Task: estimate the r2SCAN meta-GGA result for Ba4SbTe2I in F222.
Answer: volume 44.5 Å³/atom

Task: estimate the DFT (PBEsol) result for terbium manganese antimonide (TbMnSb₂) in P4/nmm, #129 (biaxially strained by +2.4% in the (001) plane).
Answer: density of states within about 0.2 eV of the Fermi level 2.251 states/eV per atom, spin polarisation near the Fermi level -64.94 %, largest spin moment on one atom 5.794 μB, energy relative to the unstrained cell 9.854 meV/atom and mean in-plane stress, positive in tension 2.855 GPa

Task: estimate the HSE06 hybrid DFT result for In3PSb2 in Cm (on the lattice of In3AsSb2).
Answer: density of states within about 0.2 eV of the Fermi level 0.352 states/eV per atom

Q: What does DFT-LDA give for CrFe₄Rh intermetallic in F4̄3m, #216 (remark: doubtful)?
A: The lowest optical phonon at the zone centre (negative if imaginary) is 101.5 cm⁻¹.

Task: estimate the r2SCAN meta-GGA result for niobium monosulfide in P6̄m2, #187 (biaxially strained by -2% in the (101̄0) plane).
Answer: calculated band gap 0.00 eV

Task: estimate the DFT (PBEsol) result for cobalt platinum fluoride (CoPtF₆) in P3̄1c, #163 (remark: without LO-TO splitting).
Answer: highest zone-center phonon frequency 563 cm-1

Q: What does DFT (PBEsol) give for Sc₄Ni intermetallic in I4/m, #87?
A: The volume is 20.3 Å³/atom.

Q: What does PBEsol+U+SOC give for yttrium uranium oxide (YUO₄) in P4/mmm, #123 (biaxially strained by +2.4% in the (001) plane)?
A: The largest spin moment on one atom is 0.922 μB and the largest orbital moment on one atom, in size is 1.482 μB.